{"compound": "hexagonal AgAuAl₂O₄", "space_group": "P-6m2", "system": "neutral silver antisite on the aluminum site (Ag_Al), 32 atoms per supercell, pure elements as reference", "method": "optB88-vdW", "remark": "doubtful: it includes the strain energy of another functional's geometry", "formation energy E_f [eV]": 9.50}